First-principles data

evGW0@r2SCAN predicts that trigonal InGa7Te3Se5 [P3m1] (biaxial ε∥ = -3%, (0001) plane) has a theoretical smallest direct gap of 1.380 eV. GGA-PBEsol gives hexagonal UHg2 [P6/mmm] (biaxial ε∥ = +1.2%, (0001) plane) a lowest optical phonon at the zone centre (negative if imaginary) of 49.65 cm⁻¹. LDA gives orthorhombic Cs2AuAs [Cmcm] a hole mass (harmonic mean over directions) of 0.793 m_e. GGA-PBEsol predicts that trigonal HfZr2SiC4 [P3m1] (under 5 GPa) has a hole mass (harmonic mean over directions) of 1.156 m_e. r²SCAN gives monoclinic MgGeAl2In2Te8 [Cm] a mean distance from the Te site to its first shell of neighbours of 2.875 Å. r2SCAN+D3(BJ) gives orthorhombic C8H6Br2N2 [Pca21] a density of 2.272 g/cm³, a mean distance to the nearest neighbour of 1.260 Å, a lattice constant a of 13.88 Å, a lattice constant b of 5.812 Å, a lattice constant c of 10.51 Å and a mean distance from the Br site to its first shell of neighbours of 1.892 Å. LAK predicts that Ni5Si [Cmmm] (spins ferromagnetic) has a theoretical band gap of 0.00 eV. PET-MAD-S 1.6 (machine-learned potential) predicts that monoclinic HgPb2Sn3Te5Se [Cm] has a lowest optical phonon at the zone centre (negative if imaginary) of 21.02 cm⁻¹. LDA predicts that cubic BaPdSi [P213] has a theoretical band gap of 0.00 eV. GGA-PBEsol gives rhombohedral V2CrMn3 [R-3m] (at the lattice parameters of Mo2CrMn3) a density of states within about 0.2 eV of the Fermi level of 1.897 states/eV per atom. vdW-DF2 gives Hf3TiSe8 [R-3m] (at 3 GPa) a density of states within about 0.4 eV of the Fermi level of 0.192 states/eV per atom. r²SCAN predicts that Ga5Al3Sb6As2 [Cm] has a mean distance from the Sb site to its 4 nearest neighbours of 2.647 Å. r²SCAN predicts that trigonal LaAg3Sb2 [P-3m1] (+2.25% [1-100]/[11-20] shear strain) has an energy relative to the unstrained cell of 1.548 meV/atom and a shear stress of 0.922 GPa. LDA predicts that Hf3Mn2Ag [P4/mmm] has an elastic constant C33 of 217.4 GPa, an elastic constant C44 of 38.45 GPa, a Poisson's ratio (Hill average) of 0.357, a longitudinal speed of sound in a polycrystal of 4.192 km/s, a transverse speed of sound in a polycrystal of 1.975 km/s and an elastic Debye temperature of 262.5 K. rev-vdW-DF2 gives tetragonal NbCrPt6 [P4/mmm] a density of states within about 0.2 eV of the Fermi level of 0.793 states/eV per atom, a spin polarisation near the Fermi level of 62.30 % and a largest spin moment on one atom of 3.116 μB. rVV10 predicts that triclinic C52H46O4 [P-1] (under 2 GPa) has a longest distance from H to its first shell of neighbours of 1.105 Å and a change in volume of -9.437 %.